Computed values

Crystal	Method	Result
threefold vacancy beside Al in polar HfO2 at Δμ(O) = −2 eV	DFT-HSE06	relaxation energy of the first electron 1.18 eV; optical depth of the first electron 2.91 eV; binding energy 1.33 eV
four-coordinate Cl with Ge and Sc neighbors in Y<sub>2</sub>O<sub>3</sub> (Δμ(O) = −4 eV)	VASP (PBEsol, Makov-Payne)	relaxation energy of the first electron 1.39 eV; optical depth of the first electron 2.99 eV; correlation energy U -0.598 eV